With HSE06 on r²SCAN geometries, we obtain for Ti on Si's site at the C core of the 90° Shockley partial in SiC in F-43m (Burgers vector 1/6⟨112⟩, line along ⟨110⟩, glide plane (111), core structure: glide set, with the double-period reconstruction, one defect per 12.3 Å of line) (remark: the same calculation in r2SCAN missed its lab check in Si) a binding energy to the dislocation (positive if they attract, charge 0) of 0.84 eV.